{"formula": "YBa5C6", "sg": "C2/m, monoclinic", "case": "on the lattice of Ba5YO6", "xc": "DFT (PBEsol)", "remark": "doubtful", "average distance from the C site to its first coordination shell [Å]": 2.371}